When In0.375Al0.0625Ga0.5625As0.3125P0.6875/AlAs on In0.375Al0.0625Ga0.5625As0.3125P0.6875(110) is calculated with HSE06 + SOC, the conduction band step from In₀.₃₇₅Al₀.₀₆₂₅Ga₀.₅₆₂₅As₀.₃₁₂₅P₀.₆₈₇₅ to AlAs is 0.0322 eV, the valence band step from AlAs to In₀.₃₇₅Al₀.₀₆₂₅Ga₀.₅₆₂₅As₀.₃₁₂₅P₀.₆₈₇₅ is 0.262 eV, the calculated Eg(In₀.₃₇₅Al₀.₀₆₂₅Ga₀.₅₆₂₅As₀.₃₁₂₅P₀.₆₈₇₅) is 1.70 eV and the calculated Eg(AlAs) is 1.99 eV.
We ran HSE06 + SOC on the junction between GaP and GaP₀.₅₆₂₅As₀.₄₃₇₅, pseudomorphic on GaP(001) and found that its conduction band step from GaP to GaP0.5625As0.4375 is -0.0104 eV, its valence band step from GaP0.5625As0.4375 to GaP is -0.356 eV, its calculated Eg(GaP) is 2.22 eV and its calculated Eg(GaAs₀.₄₃₇₅P₀.₅₆₂₅) is 1.85 eV.
We ran HSE06 + SOC on In0.5625Al0.4375As0.5Sb0.5/In0.5625Al0.4375As on In0.9375Ga0.0625As(001) and found that its conduction band step from In₀.₅₆₂₅Al₀.₄₃₇₅As₀.₅Sb₀.₅ to In₀.₅₆₂₅Al₀.₄₃₇₅As is -0.268 eV, its valence band step from In₀.₅₆₂₅Al₀.₄₃₇₅As to In₀.₅₆₂₅Al₀.₄₃₇₅As₀.₅Sb₀.₅ is 0.338 eV, its calculated Eg(In₀.₅₆₂₅Al₀.₄₃₇₅As₀.₅Sb₀.₅) is 0.922 eV and its calculated Eg(In₀.₅₆₂₅Al₀.₄₃₇₅As) is 0.992 eV.
When the junction between BaTi₀.₂₅Zr₀.₇₅O₃ and KTaO₃, pseudomorphic on PbSnO₃(001) is calculated with a dielectric-dependent hybrid + SOC (remark: this method failed a lab check: barrier for electrons), the conduction band step from BaTi0.25Zr0.75O3 to KTaO3 is -0.358 eV.